First-principles data

Compound, System, Theory, Remark, Result
InGaZnO₄ in the amorphous state, "In atom (bonded to 5 O; 3.65 Å from the defect) at an O vacancy (charge 0; the missing O was bonded to 1 In, 1 Ga and 2 Zn; nearest metals In at 1.7 Å, Zn at 1.9 Å, Zn at 2.1 Å, Ga at 2.6 Å and In at 3.3 Å)", r²SCAN, not checked against measurements; a learned potential made the glass; with the core hole its sign may differ, "In 1s binding energy shift without final-state effects, relative to the In average in the defect-free film 0.07 eV; initial-state ΔBE(In 1s) vs. the same atom without the defect 0.08 eV"
amorphous SiO₂ film surface with an areal OH density of 4.1/nm², "reaction O-[C3H9Si]* + Ta(NMe2)5 → O-Ta(NMe2)4* + [C3H9Si]NMe2 (Ta(NMe2)5 = pentakis(dimethylamido)tantalum) at a full inhibitor layer of (dimethylamino)trimethylsilane (bound by SiMe3(NMe2) + H* → SiC3H9* + C2H7N; 2.8 per nm²), less one molecule per cell,, 1.45 nm² cell", optB88-vdW//r²SCAN+rVV10, not checked against measurements; one patch of a glass that a learned potential made; the slab has a lower form, "adsorbed-product state energy with respect to the isolated reactants -0.80 eV; reaction energy to the fully separated products, referenced to the separated reactants -0.05 eV"